Simulation summary

Calculations on Zr diffusion along the (10-11)[1-210] symmetric tilt grain boundary in hcp Ru with RPBE (remark: the same calculation in r2SCAN missed its lab check) yield an Em(Zr_Ru–V_Ru) along [1-210] of 1.96 eV and an Em(Zr_Ru–V_Ru) along [10-1-2] of 2.78 eV.